Ti2NbMo5 [I4/mmm] was studied in LDA (remark: doubtful: it includes the strain energy of another functional's geometry), where its formation energy equals -0.1 eV/atom.
Within PET-MAD-S 1.6 (machine-learned potential), V7Ru5 [Cmmm] is found to have a formation energy of -0.4 eV/atom.
Ca2CdPAs [Cmc2_1] was studied in PBEsol, where its formation energy equals -0.9 eV/atom.
Sc3CoRh2Pt6 [C2/m] was studied in SOGGA11, where its formation energy equals -0.9 eV/atom.
Within PET-OMat-S (machine-learned potential), TaIr4Al5 [P4/mmm] is found to have a formation energy of -0.8 eV/atom.
Within HSE06, Nb2CuAl3 [P6_3/mmc] (remark: doubtful: it includes the strain energy of another functional's geometry) is found to have a formation energy of -0.5 eV/atom.
Sr2SnO4 [Fddd] was studied in PBEsol+D3(BJ) (remark: doubtful: it includes the strain energy of another functional's geometry), where its formation energy equals -2.5 eV/atom.
CuAuSn8 [C222] was studied in PET-OMAD-S (machine-learned potential), where its formation energy equals -0.1 eV/atom.
CaPtAl [P4/nmm] was studied in MS0 (remark: doubtful: it includes the strain energy of another functional's geometry), where its formation energy equals -1.0 eV/atom.
Within PBEsol, MgYNi2Si2 [P-3m1] is found to have a formation energy of -0.7 eV/atom.
CaNiCu4 [P-6m2] was studied in GAM, where its formation energy equals 0.1 eV/atom.
Within r2SCAN, CaRuIrSi2 [I-4m2] is found to have a formation energy of -0.9 eV/atom.